Q: What does r²SCAN give for Cd₂Hg₂S₇SeZn₄ (Pm) (remark: doubtful: it includes the strain energy of another functional's geometry)?
A: The E_f is -0.69 eV per atom.